With hybrid DFT (HSE06), we obtain for TaCuGe in P63/mmc (remark: without LO-TO splitting) a highest-frequency Γ mode without LO–TO splitting of 244 cm^-1.

With DFT (PBEsol), we obtain for Cs2KRbSe2 in P-4m2, #115 (with the lattice vectors of Cs2KRbTe2) (remark: without LO-TO splitting) a highest-frequency Γ mode without LO–TO splitting of 86 cm^-1.

With HISS, we obtain for HfTi2N2 in Immm (at 5 GPa) (remark: without LO-TO splitting) a highest-frequency Γ mode without LO–TO splitting of 665 cm^-1.

Calculations on WO3 in P2_1/c, #14 with hybrid DFT (HSE06) (remark: doubtful; without LO-TO splitting) yield a highest-frequency Γ mode without LO–TO splitting of 1112 cm^-1.

Calculations on epsilon-Cu3Sn in Pmmn, #59 (+3% [010]/[100] shear strain) with DFT (r2SCAN) (remark: without LO-TO splitting) yield a highest-frequency Γ mode without LO–TO splitting of 221 cm^-1.

With hybrid DFT (HSE06), we obtain for LaYFe2Ge2Si4 in Amm2, #38 (remark: without LO-TO splitting) a highest-frequency Γ mode without LO–TO splitting of 428 cm^-1.

Calculations on CuPdAg4 in Pmmm, #47 with DFT (PBEsol) (remark: without LO-TO splitting) yield a highest-frequency Γ mode without LO–TO splitting of 200 cm^-1.

With GFN1-xTB (tight binding), we obtain for MgPb3Se3Te in R3m (on the lattice of CdPb3Se3Te) (remark: without LO-TO splitting) a highest-frequency Γ mode without LO–TO splitting of 200 cm^-1.

Calculations on CoRh in Amm2, #38 (with the lattice vectors of FeCo) with DFT (r2SCAN) (remark: doubtful: it relaxed to a cell whose proportions differ from the given one's by over 8%; without LO-TO splitting) yield a highest-frequency Γ mode without LO–TO splitting of 328 cm^-1.

Calculations on ZrMo2O8 in C2/c, #15 (uniaxial strain ε = -2% along [100]) with DFT (r2SCAN) (remark: without LO-TO splitting) yield a highest-frequency Γ mode without LO–TO splitting of 1030 cm^-1.

With PET-OMAD-S (machine-learned potential), we obtain for SrLaAg2Ga2 in P-3m1 (+1.2% uniaxial strain along [11-20]) (remark: without LO-TO splitting) a highest-frequency Γ mode without LO–TO splitting of 162 cm^-1.

Calculations on Rb2AgIrCl6 in P-3m1 with hybrid DFT (HSE06) (remark: without LO-TO splitting) yield a highest-frequency Γ mode without LO–TO splitting of 318 cm^-1.

With DFT (r2SCAN), we obtain for BaCa2PSb in P4mm (remark: without LO-TO splitting) a highest-frequency Γ mode without LO–TO splitting of 317 cm^-1.

Calculations on AlHfBi in P4/nmm (on the lattice of MgHfBi) with hybrid DFT (HSE06) (remark: without LO-TO splitting) yield a highest-frequency Γ mode without LO–TO splitting of 239 cm^-1.

With DFT (r2SCAN), we obtain for Nb5Fe in P4/mmm, #123 (biaxially strained by +0.8% in the (001) plane) (remark: without LO-TO splitting) a highest-frequency Γ mode without LO–TO splitting of 234 cm^-1.

With AM05, we obtain for zinc-blende CoN (pressurized to 6 GPa) (remark: without LO-TO splitting) a highest-frequency Γ mode without LO–TO splitting of 668 cm^-1.